formula & symmetry & system & method & density of states within about 0.4 eV of the Fermi level [states/eV per atom] \\
\hline
Ru$_{3}$Rh & No. 187 & at a (0001) biaxial strain of -0.5% & RPBE & 0.949 \\
CoNi$_{3}$Si$_{8}$ & No. 47 & neutral vacancy on the Ni sublattice (site 2 of 2), 24-atom supercell & AM05 & 0.248 \\